{"compound": "orthorhombic GaIn4P4Sb(010) surface", "space_group": "Imm2, No. 44", "system": "8.4 Å film", "method": "HSE06", "theoretical bandgap [eV]": 1.2}